Mg3MnO4 [Pm-3m], +2% biaxial strain in the (001) plane, other dimensions held | rigid-ion Morse (force field) | total energy per atom referenced to zero strain 8.429 meV per atom | mean in-plane stress (negative in compression) 6.428 GPa